* α-cristobalite SiO2(101) with 4.9 single silanols per nm², surface O atom (bonded to H and Si, and to Mg of the adsorbate; donating an H bond to O; 0.1 Å below the adsorbate-free surface's top heavy atom) beside intact adsorbed bis(N,N'-diisopropylacetamidinato)magnesium, coverage 0.61 per nm²: r²SCAN+rVV10 (remark: at best metastable, as a reacted form is lower) bond length O-H 0.99 Å, bond length O-Si 1.66 Å, bond length O-Mg (to the adsorbate) 2.12 Å, hydrogen-bond length from H to its acceptor (donated to O) 1.80 Å
* gaseous BiBr3, name: bismuth tribromide: binary-encounter-Bethe (BEB) theory on G0W0 levels//ωB97X-D3(BJ) (remark: this method missed its lab check) peak total electron-impact ionization cross section 17.9 Å²